{"formula": "monoclinic Au6 Cr1 Pd2", "sg": "C2/m", "xc": "r2SCAN meta-GGA", "remark": "not the ground state", "V/N [A^3/atom]": 16.7}
{"formula": "Rb2Cu2TiS4", "sg": "P42/mcm", "case": "In substituting for Ti, 1 in 4", "xc": "r2SCAN meta-GGA", "remark": "doubtful", "total spin moment per cell [μ_B]": 0.985}